DFT results

titanium(III) nitride in Fm3̄m, open-type step running in the [112̄] direction on the (111) facet with titanium termination, (243) vicinal surface, unreconstructed, single-layer step, terrace 8.9 Å, second-lowest edge termination in PBEsol at midway chemical potentials, lowest-coordinated atom Ti with 2 neighbours, zero net excess relative to bulk and terraces by RPBE on rescaled PBEsol geometries (remark: the same calculation in r2SCAN+rVV10 missed its lab check; the unreconstructed terrace may be unstable against steps) => step formation energy per period 458 meV, step formation energy per length 87.3 meV/Å